First-principles data

Compound & Symmetry & Functional & Remark & Formation energy [eV atom⁻¹] & experiment \\
\hline
SbCrF$_{6}$ & R$\bar{3}$ & DFT-PBEsol & - & -2.42 & - \\
Ca$_{2}$Cu & I4/mmm & SCAN & - & -0.05 & - \\
SrIn$_{2}$O$_{4}$ & P2$_{1}$/m & MACE-MPA-0 (machine-learned potential) & - & -2.08 & - \\
TiTa$_{2}$Al$_{2}$ & P4/mbm & DFT (r2SCAN) & - & -0.25 & - \\
AlSeI & C2/m & DFT (LDA) & doubtful: it includes the strain energy of another functional's geometry & -0.88 & - \\
AlInGa2N2As2 & Pm & hybrid DFT (HSE06) & - & -0.32 & - \\
AlBiO4 & Cmmm & RPA@r2SCAN & - & -1.86 & - \\
SrCuGe$_{3}$ & I4mm & DFT (LDA) & - & -0.40 & - \\
AgCuIn$_{2}$Se$_{2}$S$_{2}$ & P1 & MACE-MPA-0 (machine-learned potential) & - & -0.45 & - \\
Mo$_{2}$Ir & I4/mmm & hybrid DFT (HSE06) & doubtful: it includes the strain energy of another functional's geometry & -0.12 & - \\
RhCu & Pm$\bar{3}$m & optB88-vdW & - & 0.17 & - \\
Sn$_{5}$SSe$_{2}$Te$_{2}$ & I4mm & DFT (r2SCAN) & - & -0.32 & - \\
KCdSbBr6 & P312 & PET-OMAD-S (machine-learned potential) & - & -1.07 & - \\
MgB2SiN4 & I-42m & DFT (LDA) & doubtful: it includes the strain energy of another functional's geometry & -1.08 & - \\
Ba$_{2}$CuAl$_{7}$ & P$\bar{4}$m2 & hybrid DFT (HSE06) & - & -0.25 & - \\
CaCuF$_{4}$ & P2$_{1}$/c & DFT (r2SCAN) & - & -3.00 & - \\
Au5In & P-62m & hybrid DFT (HSE06) & doubtful: it includes the strain energy of another functional's geometry & -0.10 & - \\
CsRbCd2P2 & P-3m1 & DFT-PBEsol & - & -0.33 & - \\
LaVO$_{4}$ & I4$_{1}$/a & DFT-PBEsol & - & -3.06 & - \\
TiNbSiC & P63mc & SG4 & - & -0.81 & - \\
CoAu$_{5}$ & Cmmm & r2SCAN-L & not the ground state & 0.10 & - \\
SrRuHgH$_{6}$ & R3m & DFT (r2SCAN) & - & -0.24 & - \\
tetradymite-type Hf$_{2}$PTe$_{2}$ & R$\bar{3}$m & BEEF-vdW & - & -1.00 & - \\
Zn$_{4}$GaGe & Pmmm & DFT-PBEsol & - & 0.10 & - \\
BaInAlGe$_{2}$ & P3m1 & WC & - & -0.36 & - \\
In$_{4}$TeSe$_{2}$S & Cm & r2SCAN+rVV10 & doubtful: it includes the strain energy of another functional's geometry & -0.60 & - \\
LuSbO$_{4}$ & I4$_{1}$/a & DFT-PBEsol & - & -2.37 & - \\
VCu$_{3}$ & Pm$\bar{3}$m & SevenNet-l3i5 (machine-learned potential) & - & 0.26 & - \\
MgNb2Ti & P4/mmm & RPA@r2SCAN & - & 0.15 & - \\
Cu$_{2}$In & Cmcm & PBEsol+D3 & doubtful: it includes the strain energy of another functional's geometry & -0.01 & Cu2In (η, P63/mmc): formation enthalpy -24 kJ/mol \\
Fe2P-type CoNiP & - & DFT (r2SCAN) & - & -0.43 & - \\
RuCu$_{3}$ & Cmmm & BEEF-vdW & - & 0.16 & - \\